At the r²SCAN level, MgLa2Ca (P4mm, tetragonal) shows a mean Bader charge (Ca) of 1.08 e, a mean Bader charge (La) of -0.04 e and a mean Bader charge (Mg) of -1.00 e.

At the HSE06 level, MgLa2N2I2 (I4/mmm, tetragonal) shows a computed least direct gap of 1.90 eV, a computed band gap with spin-orbit coupling of 1.34 eV and a computed least direct gap with spin-orbit coupling of 1.86 eV.

At the HSE06 level, GaBaF5 (C2/c, monoclinic) shows a computed band gap of 8.32 eV.

At the r²SCAN level, IrLi3H4 (Cmcm, orthorhombic) shows a nearest neighbours (Ir–H) of 1.67 Å and a nearest neighbours (Li–H) of 1.92 Å.

According to r²SCAN, InPt9V2 (P4/mmm, tetragonal) has a states at Fermi level with spin-orbit coupling of 0.59 per eV per atom.

According to r²SCAN, Na2CuBe2O4 (C2/m) has an electron mass (at 2° from a) of 17 m_e and an electron mass (along b) of 20 m_e.

At the r²SCAN level, AuPdNiTi (I-4m2, tetragonal) shows a reflectance (450 nm) of 64 %, a reflectance (550 nm) of 58 %, a reflectance (633 nm) of 57 % and a reflectance (650 nm) of 58 %.

According to r2SCAN+rVV10, NiPd3Sb12 (R-3) has a mean Bader basin volume (Ni) of 14.2 Å³, a mean Bader basin volume (Pd) of 20.2 Å³ and a mean Bader basin volume (Sb) of 27.9 Å³.